Simulation summary

RPBE run on CdCrO4 (cadmium(II) chromate) [I41/amd] finished: lowest optical phonon at the zone centre (negative if imaginary) = 18.79 cm⁻¹
DFT-PBEsol run on WGe [P-6m2] finished: lowest optical phonon at the zone centre (negative if imaginary) = 219.9 cm⁻¹